Computed values

L12 Ni3Fe in Pm-3m, (111) surface, 8.1 Å film
functional: PW91
density of states within about 0.2 eV of the Fermi level: 0.865 states/eV per atom
spin polarisation near the Fermi level: -65.34 %
largest spin moment on one atom: 2.863 μB

NiPtSi in F-43m, cubic, (110) facet, 7.8 Å thick
functional: LDA
density of states within about 0.2 eV of the Fermi level: 0.525 states/eV per atom